First-principles data

Crystal & Space group & Case & Method & Remark & Result & expt. \\
\hline
monoclinic PdTeO$_3$ & P2$_1$/m & - & r2SCAN+rVV10 & - & mean spacing of the layers 6.237 Å & - \\
monoclinic Ta$_2$AlLaO$_8$ & P2 & - & HSE06 & - & formation energy -3.1 eV per atom & - \\
Ag$_3$Pt & - & (010)-oriented film, ~8 Å slab cut parallel to {110} of the cubic parent structure, with Cu occupying the outermost Ag sites & HISS & - & work function 4.7 eV & - \\
Ag5Hg4P8Cl5 & C2/m & neutral Ag vacancy (3-fold site), 44-atom cell & B1WC & doubtful: the cells may be in different spin or electronic states, so their differences needn't come from the stated change & computed widest gap near the Fermi level 1.743 eV & - \\
tetragonal In$_3$Y$_6$O$_2$(101) slab & I4/mmm & 4.6 Å thick layer & r2SCAN & - & density of states within about 0.2 eV of the Fermi level 0.515 states/eV per atom & - \\
tetragonal SnCs$_2$Cl$_2$I$_2$ & I4/mmm & - & r2SCAN & - & computed smallest direct gap 1.768 eV & optical gap 2.62 eV (powder, diffuse reflectance) \\
TiCo2Al & Imm2 & (100) surface, 9.2 Å film & r2SCAN & doubtful: it includes the strain energy of another functional's geometry & surface energy 2.6 J/m² & - \\
orthorhombic MoTa$_2$Zr$_2$C$_5$(010) slab & Imm2 & 4.5 Å thick layer & r2SCAN+rVV10 & doubtful & density of states within about 0.2 eV of the Fermi level 0.311 states/eV per atom & - \\